DFT results

| crystal | space group | system | functional | remark | result |
|---|---|---|---|---|---|
| ZrRuRhGa | F-43m | +2.25% shear strain between [110] and [001] | r2SCAN meta-GGA | - | density of states within about 0.2 eV of the Fermi level 0.086 states/eV per atom; energy relative to the unstrained cell 2.396 meV/atom; shear stress 2.192 GPa |
| BaAl₃Si | I4mm | - | HSE06 hybrid DFT | doubtful: it includes the strain energy of another functional's geometry | energy of formation -0.28 eV per atom |